{"formula": "3-hexyne adsorbed on Mo(110), with half a layer of O in threefold hollows (2×1)", "case": "coverage 0.89 per nm², intact", "xc": "r²SCAN+rVV10", "remark": "a bond of the surface opens", "d_min(C_ads-Mo_surf) [Å]": 2.17, "largest Δd(C-C) on adsorption [Å]": 0.209}
{"formula": "CpH adsorbed on Mo/N-terminated β-Mo2N(001)", "xc": "rev-vdW-DF2", "d_min(C–Mo), adsorbate C to surface Mo [Å]": 2.22, "d_min(H–Mo), adsorbate H to surface Mo [Å]": 2.11, "C–H bond distance in the adsorbate [Å]": 1.14, "maximum C-C bond length within the adsorbate [Å]": 1.53}
{"formula": "CNH* on Si-terminated Mo5Si3(110)", "xc": "rev-vdW-DF2", "d_min(C–Mo), adsorbate C to surface Mo [Å]": 1.95, "d_min(N–Mo), adsorbate N to surface Mo [Å]": 2.27, "C–N bond distance in the adsorbate [Å]": 1.26, "N–H bond distance in the adsorbate [Å]": 1.02}